{"formula": "orthorhombic InSr2Ge", "sg": "Amm2", "xc": "DFT-r2SCAN", "zz component of the In electric-field-gradient tensor in its principal axis system [×10²¹ V/m²]": -5.26, "EFG asymmetry (In)": 0.21, "magnitude of e²qQ/h at the In site [MHz]": 98.3, "highest-frequency In NQR line [MHz]": 16.3, "zz component of the Ge electric-field-gradient tensor in its principal axis system [×10²¹ V/m²]": -4.78, "EFG asymmetry (Ge)": 0.75}
{"formula": "monoclinic PdY4TeSe2", "sg": "P2/m", "xc": "r²SCAN+rVV10", "zz component of the Te electric-field-gradient tensor in its principal axis system [×10²¹ V/m²]": 3.78, "EFG asymmetry (Te)": 0.07}
{"formula": "hexagonal Sc4GeSiC2", "sg": "P-6m2", "xc": "DFT-r2SCAN", "zz component of the Ge electric-field-gradient tensor in its principal axis system [×10²¹ V/m²]": -27.9, "EFG asymmetry (Ge)": 0.00, "magnitude of e²qQ/h at the Ge site [MHz]": 132, "highest-frequency Ge NQR line [MHz]": 22.0, "zz component of the Si electric-field-gradient tensor in its principal axis system [×10²¹ V/m²]": -10.7, "EFG asymmetry (Si)": 0.00}
{"formula": "Tm2ReC2", "sg": "Pnma", "xc": "DFT-r2SCAN", "zz component of the Re electric-field-gradient tensor in its principal axis system [×10²¹ V/m²]": -46.9, "EFG asymmetry (Re)": 0.62, "magnitude of e²qQ/h at the Re site [MHz]": 2200, "highest-frequency Re NQR line [MHz]": 620}